AlGa₃P₂As₂ (space group Cm)
functional: HSEsol
calculated band gap: 1.8 eV

GeAl₂ (space group P-3m1)
functional: SCAN
remark: doubtful
mean Fermi velocity: 14.26 10⁵ m/s

TiWO₄ (space group P-42₁m)
functional: GGA-PBEsol
remark: doubtful: the average over energy may be far from the value at the Fermi level itself, and can even change the other way
density of states within about 0.4 eV of the Fermi level: 0.493 states/eV per atom

indium arsenate (space group P3₁21), +2.4% biaxial strain parallel to (0001)
functional: r²SCAN
calculated smallest direct gap: 3.081 eV

ZrSSe, nanosheet
functional: HSEsol
ionization potential: 6.3 eV

VNb₂FeO₈ (space group Imm2)
functional: PBE+U
lattice constant a: 6.723 Å
lattice constant b: 6.728 Å
lattice constant c: 6.164 Å

zinc-blende GaAs (space group F-43m)
functional: GFN1-xTB (tight binding)
shear modulus (Hill average): 29.78 GPa
Young's modulus (Hill average): 75.84 GPa
energy relative to the wurtzite structure: -4.91 meV/atom
Poisson's ratio (Hill average): 0.273
Vickers hardness (empirical estimate): 4.497 GPa
longitudinal speed of sound in a polycrystal: 4.375 km/s
experiment: shear modulus 46.6 GPa, Young's modulus 116 GPa, Poisson's ratio 0.24, microindentation hardness 7.21 GPa, longitudinal speed of sound 5150 m/s

hexagonal diamond (carbon)
functional: GGA-PBEsol
bulk modulus: 452 GPa
experiment: C (cubic, Fd-3m): bulk modulus 442 GPa (298 K)

Co3Au3Sn2 (space group Amm2)
functional: GGA-PBEsol
remark: doubtful
lattice constant a: 4.072 Å
lattice constant c: 11.23 Å
shortest distance from Sn to its first shell of neighbours: 2.646 Å

Cd6S5Se (space group Cm), +1% biaxial strain in the (001) plane
functional: MACE-MPA-0 (machine-learned potential)
energy relative to the unstrained cell: 0.941 meV/atom
mean in-plane stress, positive in tension: 0.557 GPa

NiPdSi₂ (space group P4mm)
functional: r²SCAN
volume: 13 Å³ per atom

W2HfSnS8 (space group C2/m)
functional: GGA-PBEsol
energy of formation: -0.8 eV per atom